Simulation summary

When the reaction MoCl5 → MoCl4* + Cl* at a full inhibitor layer of pivalic acid (bound by tBuCOOH → C5H9O2* + ½ H2; 3.9 per nm²) on TiN(100) (clean surface) (1.78 nm² cell) is calculated with r2SCAN+rVV10 (remark: an unconfirmed saddle; the reference layer relaxed to a lower form), the qB(reacting Ti, TS) from Bader charge analysis is 1.90 e, the qB(reacting Mo, TS) from Bader charge analysis is 1.84 e and the qB(reacting Cl, TS) from Bader charge analysis is -0.74 e.